With DFT-HSE06, we obtain for LiIrS2 (space group P-3m1) a volume per atom of 15.8 Å³/atom.
With r2SCAN+D4, we obtain for C16H11IO (space group P1) a volume per atom of 11.0 Å³/atom.